We ran GGA-PBEsol on rock-salt Ga0.75Sc0.25N doped with 12.5 at.% Lu (cation basis) (zero pressure, one Ga30Sc12Lu6N48 SQS) (remark: the same calculation in r2SCAN+rVV10 missed its lab check) and found that its ΔE relative to wurtzite is 309.6 meV per formula unit.
When Mg-doped layered hexagonal ZnO (41.7% of cation sites, layers held flat) (zero pressure, one Zn28Mg20O48 SQS) is calculated with GGA-PBEsol (remark: not checked against measurements), the ΔE relative to wurtzite is 37.1 meV per formula unit.